Calculated properties

One H2O molecule in a-GeSe was studied in r2SCAN+rVV10 (remark: not checked against measurements; a learned potential made the glass), where its E_sol (most stable site, vs. free gas, < 0 if bound, median of 5 cells) equals -0.54 eV and its ZPE-corrected solution energy at the most stable site (relative to the free gas, negative if bound, median of 5 cells) equals -0.47 eV. the aqueous oxidation of the Al-Sb bond of AlCl2(H2O)-SbH2 (a cluster model of AlSb) by Br2 (3 further explicit waters, etchant at 1 mol/L, one-step oxidation) was studied in r2SCAN-D4/SMD//B3LYP-D4 (remark: this method missed its lab check; the change with temperature is unreliable; rough, as its top isn't a saddle; the metal has fewer neighbors than in many solids, so may react far more easily than its film; the metal may hold too few waters; ωB97M-V's barriers on metals are below measured ones), where its log10 of the per-bond transition state theory rate in s⁻¹ at 80 °C in 1 M etchant equals 9.4. Cd_{Sb} in rhombohedral Sb₂Te₃ [R3̄m] was studied in DD-RSH-CAM (remark: this method missed its lab check), where its upper limit of the stable charge-state range equals 0.00 e and its q_min (lowest stable charge state) equals -1 e. a-La₂O₃/a-HfO₂ interface with a nearby oxygen vacancy (0.5 Å into the amorphous La2O3 from interface 1, total charge 0, reaction: the O vacancy + H2 → 2 H on its cations) was studied in r2SCAN meta-GGA (remark: one path at one site in one model; the H2 is bound to the site; a doubtful saddle; no saddle lies above both ends; not checked against measurements), where its E_TS − E(site⁰) − E(H₂, gas) equals 0.27 eV. surface decomposition of AlCl₂F* to AlCl₂* + F* on the Al termination of Ni₂Al₃(101̄1) was studied in rev-vdW-DF2 (remark: this method missed its lab check), where its E_a from the adsorbed reactant equals 0.59 eV and its E_TS relative to the gas-phase reactant equals -1.98 eV. the reaction Mo(N(CH3)2)4* → Mo(CH3NCH2)(N(CH3)2)3* + H* on Si-terminated tetragonal MoSi2(112) precovered with 6.1 Cl per nm² (in-plane cell area 1.65 nm²) was studied in harmonic transition-state theory on RPBE//rev-vdW-DF2 (remark: the surface itself rearranges; the layer rearranges into a higher form than its reference, and a lower one may exist; the search may have missed a lower arrangement of the layer; may include a further rebuilding of the surface; any barrier to entering the layer is left out; may be too fast, as any rise to the separated fragments isn't counted), where its decadic logarithm of the reactive sticking coefficient at 300 °C in the absence of blocking by the layer equals -46.4. Within r2SCAN meta-GGA, B on Ge's site next to a vacancy of Ge in diamond-cubic Ge [Fd-3m] (net spin 1 μB at charge -2 and 0 μB at charge -3) (remark: the pair isn't bound at some charges; less sure for a partly filled level; depends on the cell's size; one charge would lose its carrier to a band; such values missed their lab check) is found to have a lattice relaxation energy in charge state -2, starting from the relaxed structure of charge state -3 of 0.04 eV, a dimensionless Huang–Rhys coupling constant S for the defect relaxing in charge state -2 from its charge -3 geometry of 3.0, an effective harmonic phonon energy of the q = -2 potential energy curve in the -2/-3 configuration coordinate diagram of 13 meV, a lattice relaxation energy in charge state -3, starting from the relaxed structure of charge state -2 of 0.04 eV, a dimensionless Huang–Rhys coupling constant S for the defect relaxing in charge state -3 from its charge -2 geometry of 3.3 and an effective harmonic phonon energy of the q = -3 potential energy curve in the -2/-3 configuration coordinate diagram of 14 meV. Within BEEF-vdW on rescaled rev-vdW-DF2 geometries, subsurface interstitial H under the ferromagnetic Ni(111) surface (most favorable subsurface site in the top 2.15 Å for the most weakly adsorbed atom at a coverage of 14.7 H atoms per nm² (7 per supercell), the rest left on the surface) (remark: the same calculation in rev-vdW-DF2 missed its lab check on pure metals) is found to have an energy relative to adsorbed H of 0.49 eV. the reaction cyclo[CH(O)CH2CH2CHCHCH2CH2CH]* → cod* + O* on Pt(111) (cod: 1,5-cyclooctadiene) was studied in RPBE//rev-vdW-DF2 (remark: not checked against measurements), where its energy of reaction with all species adsorbed separately equals -0.23 eV. Reᵢ in AlTa₂C [P6₃/mmc] was studied in optB86b-vdW on r2SCAN geometries (remark: not checked against measurements), where its heat of solution of Re from bulk rhenium equals 2.23 eV. Ge interstitial at the interstitial-type Frank partial dislocation in Si [Fd3̄m] (Burgers vector 1/3⟨111⟩, line along ⟨110⟩, fault plane (111), core structure: 5/7 ring, with every atom fourfold, one defect per 15.4 Å of line) was studied in r2SCAN meta-GGA, where its d_min(Ge–X) in bulk, X = any neighboring atom, charge state +2 equals 2.49 Å and its Löwdin atomic charge on Ge in the bulk (q = +2) equals 0.24 e. Within CCSD(T)//ωB97X-D3(BJ), the ligand redistribution BBr₃(g) + TiCl₄(g) → BBr₂Cl(g) + TiBrCl₃(g) (remark: not checked against measurements; its basis overbinds saddles with such heavy atoms, so the barrier is probably too low) is found to have a ΔH_TS (298 K, singlet, step 1 of 2, vs. separated reactants) of 33.5 kJ mol⁻¹.